amorphous In-Ga-Zn oxide (In:Ga:Zn = 1:3:6), Zn atom (bonded to 5 O; 3.81 Å from the defect) at interstitial H (charge +1; as a hydroxyl; nearest metals Ga at 2.4 Å, Zn at 2.4 Å, Zn at 2.6 Å, Ga at 3.2 Å and Zn at 3.4 Å) by LAK on r²SCAN geometries (remark: such values missed their lab check; a learned potential made the glass) → ⁶⁷Zn NQCC (C_Q) -26.5 MHz
glassy InGaZnO4, Zn atom (bonded to 5 O; 3.89 Å from the defect) at an O vacancy holding one H (charge +1; as H on metal; the missing O was bonded to 1 In, 1 Ga and 2 Zn; nearest metals Zn at 2.1 Å, Ga at 2.1 Å, In at 2.1 Å, Zn at 2.3 Å and Zn at 3.3 Å) by LAK on r²SCAN geometries (remark: such values missed their lab check; a learned potential made the glass) → ⁶⁷Zn NQCC (C_Q) -17.1 MHz
amorphous In-Zn mixed oxide with a molar In-to-Zn ratio of 1:3, Zn atom (bonded to 4 O; 3.57 Å from the defect) at an O vacancy (charge +2; the missing O was bonded to 4 Zn; nearest metals Zn at 2.4 Å, Zn at 2.5 Å, Zn at 2.6 Å, Zn at 2.6 Å and Zn at 3.3 Å) by DFT (r2SCAN) (remark: such values missed their lab check; a learned potential made the glass; includes a lasting rearrangement of the glass; the sign means little, as η is near 1) → ⁶⁷Zn NQCC (C_Q) 20.6 MHz, η (EFG) 0.91
amorphous In-Ga-Zn oxide (In:Ga:Zn = 2:1:1), Zn atom (bonded to 5 O; 3.41 Å from the defect) at interstitial H (charge -1; as H on metal; nearest metals Ga at 1.7 Å, Ga at 1.7 Å, Ga at 2.8 Å, Ga at 3.1 Å and Zn at 3.3 Å) by LAK on r²SCAN geometries (remark: such values missed their lab check; a learned potential made the glass; usually not the lowest form at this charge) → ⁶⁷Zn NQCC (C_Q) -39.5 MHz
amorphous In-Ga-Zn-O (In:Ga:Zn = 5:1:3), Zn atom (bonded to 4 O; 3.51 Å from the defect) at an O vacancy (charge +2; the missing O was bonded to 2 In, 1 Ga and 1 Zn; nearest metals In at 2.3 Å, In at 2.3 Å, Zn at 2.5 Å, Ga at 2.9 Å and In at 3.3 Å) by HSE06 on r²SCAN geometries (remark: such values missed their lab check; a learned potential made the glass; the structure isn't a minimum in HSE06; includes a lasting rearrangement of the glass) → ⁶⁷Zn NQCC (C_Q) 36.6 MHz
amorphous In-Ga-Zn-O (In:Ga:Zn = 1:1:2), Zn atom (bonded to 4 O at 1.91 to 2.08 Å), defect-free, melt-quenched sample 1 by r²SCAN with semicore states (remark: such values missed their lab check; a learned potential made the glass) → ⁶⁷Zn NQCC (C_Q) 21.1 MHz
amorphous In-Ga-Zn-O (In:Ga:Zn = 4:1:1), Zn atom (bonded to 5 O at 1.92 to 2.16 Å), defect-free, melt-quenched sample 2 by r²SCAN with semicore states (remark: such values missed their lab check; a learned potential made the glass) → ⁶⁷Zn NQCC (C_Q) -19.2 MHz
amorphous Ga-Zn mixed oxide with a molar Ga-to-Zn ratio of 1:1, Zn atom (bonded to 4 O; 3.17 Å from the defect) at an O vacancy holding one H (charge -1; as H on metal; the missing O was bonded to 3 Ga; nearest metals Ga at 1.8 Å, Ga at 1.9 Å, Ga at 2.3 Å, Zn at 3.1 Å and Zn at 3.2 Å) by DFT (r2SCAN) (remark: such values missed their lab check; a learned potential made the glass; metals trap two of the electrons, and in HSE06 such forms are almost never as stable as charge +1) → ⁶⁷Zn NQCC (C_Q) -21.7 MHz, η (EFG) 0.74
amorphous In-Ga-Zn-O (In:Ga:Zn = 3:1:1), Zn atom (neighbours O at 1.93, 1.94, 1.99 and 2.06 Å; nearest metal In at 2.96 Å; 2.71 Å from the defect) at interstitial H (charge +1; as a hydroxyl; nearest metals Ga at 2.4 Å, Zn at 2.7 Å, Zn at 2.8 Å, Zn at 2.9 Å and Ga at 3.0 Å) by DFT (r2SCAN) (remark: such values missed their lab check; a learned potential made the glass) → ⁶⁷Zn NQCC (C_Q) -16.4 MHz, η (EFG) 0.64
amorphous In-Ga-Zn-O (In:Ga:Zn = 5:1:6), Zn atom (bonded to 4 O; 2.77 Å from the defect) at interstitial H (charge +1; as a hydroxyl; nearest metals Zn at 2.6 Å, Ga at 2.7 Å, Zn at 2.8 Å, Zn at 2.8 Å and In at 2.9 Å) by LAK on r²SCAN geometries (remark: such values missed their lab check; a learned potential made the glass) → ⁶⁷Zn NQCC (C_Q) 30.7 MHz
amorphous In-Ga-Zn-O (In:Ga:Zn = 4:2:3), Zn atom (bonded to 4 O; to 5 O without the defect; 3.52 Å from the defect) at interstitial H (charge +1; as a hydroxyl; nearest metals In at 2.6 Å, In at 2.7 Å, Zn at 2.9 Å, In at 3.2 Å and In at 3.3 Å) by LAK on r²SCAN geometries (remark: such values missed their lab check; a learned potential made the glass) → ⁶⁷Zn NQCC (C_Q) -28.7 MHz
amorphous In-Ga-Zn-O (In:Ga:Zn = 2:1:2), Zn atom (bonded to 4 O; 3.90 Å from the defect) at interstitial H (charge -1; as H on metal; nearest metals Zn at 1.8 Å, In at 1.8 Å, Zn at 3.0 Å, Ga at 3.0 Å and In at 3.0 Å) by LAK on r²SCAN geometries (remark: such values missed their lab check; a learned potential made the glass; usually not the lowest form at this charge; includes a lasting rearrangement of the glass; the sign means little, as η is near 1) → ⁶⁷Zn NQCC (C_Q) -16.9 MHz
amorphous In-Ga-Zn-O (In:Ga:Zn = 2:2:1), Zn atom (bonded to 5 O at 1.93 to 2.21 Å), defect-free, melt-quenched sample 4 by DFT (r2SCAN) (remark: such values missed their lab check; a learned potential made the glass) → ⁶⁷Zn NQCC (C_Q) -19.2 MHz, η (EFG) 0.21
amorphous In-Ga-Zn-O (In:Ga:Zn = 1:1:4), Zn atom (bonded to 4 O at 1.89 to 2.15 Å), defect-free, melt-quenched sample 3 by LAK on r²SCAN geometries (remark: such values missed their lab check; a learned potential made the glass) → ⁶⁷Zn NQCC (C_Q) -25.6 MHz
amorphous Ga-Zn mixed oxide with a molar Ga-to-Zn ratio of 1:5, Zn atom (bonded to 4 O; 2.22 Å from the defect) at an O vacancy (charge +2; the missing O was bonded to 1 Ga and 3 Zn; nearest metals Zn at 2.1 Å, Zn at 2.2 Å, Zn at 2.3 Å, Ga at 2.4 Å and Zn at 3.5 Å) by LAK on r²SCAN geometries (remark: such values missed their lab check; a learned potential made the glass; includes a lasting rearrangement of the glass) → ⁶⁷Zn NQCC (C_Q) 34.6 MHz
amorphous In-Ga-Zn-O (In:Ga:Zn = 3:1:2), Zn atom (neighbours O at 1.96, 1.97 and 1.99 Å; H at 1.70 Å; nearest metal Ga at 2.98 Å; 1.7 Å from the defect) at an O vacancy holding two H (charge +2; as one H on metal and a hydroxyl; the missing O was bonded to 1 In, 1 Ga and 2 Zn; nearest metals Zn at 1.7 Å, Ga at 2.0 Å, Zn at 2.1 Å, In at 3.0 Å and Ga at 3.4 Å) by DFT (r2SCAN) (remark: such values missed their lab check; a learned potential made the glass; includes a lasting rearrangement of the glass) → ⁶⁷Zn NQCC (C_Q) -5.4 MHz, η (EFG) 0.49